monoclinic CaGe₂O₅, Ni_Ge (6-fold site), on 1 of 8 sublattice sites by HSE06 hybrid DFT -> energy of substitution 3.88 eV
monoclinic Cd₂HgZn₃Se₆ in Cm, No. 8, S_Se (next to 1 Cd, 2 Hg and 1 Zn), on 1 of 18 sublattice sites by r²SCAN+SOC (remark: doubtful: it includes the strain energy of another functional's geometry) -> energy of substitution -0.10 eV
rhombohedral CaScBi₂ in R3̄m, No. 166, (112̄0) slab, film thickness 12.7 Å by DFT (PBEsol) -> density of states within about 0.2 eV of the Fermi energy 0.448 states/eV per atom
orthorhombic Sc₂S₂Te in Immm, No. 71 by r2SCAN meta-GGA -> CBM effective mass 0.72 m0
tetragonal TiFe₂Co₅ in I4/mmm, No. 139, (100) slab, film thickness 7.7 Å by r2SCAN meta-GGA (remark: doubtful) -> magnetic moment per atom 1.68 Bohr magnetons per atom
cubic TiAl₇ in Fm3̄m, No. 225, neutral V_Ti, 32-site supercell by r2SCAN meta-GGA -> avg. 1NN radial relaxation around the defect (+ outward, − inward) -0.028 Å, largest atomic shift in the host crystal 0.028 Å
W2RuPt in I4/mmm by DFT-LDA (remark: doubtful: it includes the strain energy of another functional's geometry) -> enthalpy of formation -0.18 eV per atom
CuTi2Bi3 in P-4m2 by DFT (PBEsol) -> density of states within about 0.4 eV of the Fermi energy 0.776 states/eV per atom
Ti₅O₂, (001)-oriented slab, thickness of about 8 Å, with substitution of the outermost Ti by V by r2SCAN meta-GGA -> density of states within about 0.2 eV of the Fermi energy 0.817 states/eV per atom
CaLaCuTe3 in P21/m, (010) surface, 8.6 Å film by DFT (PBEsol) -> ionization energy 4.63 eV
ScZrPtPd, (110) film, about 9 Å thick, with Ni for the outermost Pd by r2SCAN meta-GGA -> E_vac − EF 3.55 eV
tetragonal MgLa₂Ni₄Sb₃ in P4̄m2, No. 115, neutral Mg_Sb (5-fold site), 30-site supercell by HSE06 hybrid DFT -> density of states within about 0.4 eV of the Fermi energy 0.416 states/eV per atom
rhombohedral BaCa₆ in R3̄, No. 148, (101̄0) slab, film thickness 4.7 Å by optPBE-vdW (remark: doubtful: it includes the strain energy of another functional's geometry) -> surface energy γ 0.52 J m⁻²
monoclinic Ag₄In₅ in C2/m, No. 12, Pb_In (10-fold site), on 1 of 15 sublattice sites by DFT-LDA -> density of states within about 0.4 eV of the Fermi energy 0.326 states/eV per atom
tetragonal ordered Hf₀.₅Zr₀.₅NbSi in I4mm, No. 107 by DFT (PBEsol) -> enthalpy of formation -0.78 eV per atom
ZrTi2Sn2Se10 in C2/m, sheet, 1 layer by DFT-LDA -> conduction band minimum below the vacuum level 5.59 eV
monoclinic ZrV₆Fe₂ in C2/m, No. 12 by HSE06 hybrid DFT (remark: doubtful: it includes the strain energy of another functional's geometry) -> enthalpy of formation 0.19 eV per atom
Ba2CdZnO2S2 in P3m1 by SevenNet-0+D3(BJ) (machine-learned potential) -> compression modulus 57 GPa
orthorhombic MnFe₂Co₈Ni in Cmm2, No. 35, (010) slab, film thickness 15.7 Å by MEAM (force field) -> surface energy γ 2.13 J m⁻²
Zr2PtGe2 in P4/mbm by PET-OMat-S (machine-learned potential) -> enthalpy of formation -0.84 eV per atom
Sb₂SeTe₂, neutral Te_Sb (next to 2 Se and 4 Te) in a sheet, 20-site supercell by LAK (remark: doubtful: the moment doesn't fit the electron count, so bands are partly filled on this k-mesh) -> net μ_spin per cell 0.555 μ_B, largest atomic spin magnetic moment 0.139 μ_B
monoclinic Cd₂SnSi₂O₈ in C2/m, No. 12, neutral Oᵢ, 26-site supercell, all Δμ = 0 relative to the elemental phases by HSE06 hybrid DFT (remark: doubtful: it includes the strain energy of another functional's geometry) -> formation energy 1.44 eV
trigonal Y₃AsS₂ in P3̄m1, No. 164, (112̄0) slab, film thickness 9.8 Å by r²SCAN+SOC (remark: doubtful: it includes the strain energy of another functional's geometry) -> surface energy γ 1.25 J m⁻²
In4TeS3 in Pm by r2SCAN meta-GGA -> harmonic mean of the directional hole effective masses 0.713 m0, G_Hill 17.05 GPa, modulus of elasticity (Hill average) 41.00 GPa, frequency of the highest optical mode at Γ in the computed cell 317.9 cm-1, νH 0.202, polycrystalline longitudinal sound velocity 2.965 km s⁻¹